First-principles data

Formula & Space group & Functional & N(E) within ~0.4 eV of E$_F$ [states/eV per atom] \\
\hline
Nb2CN & P4/mmm & rev-vdW-DF2 & 0.428 \\
ScS & Immm & DFT (r2SCAN) & 0.521 \\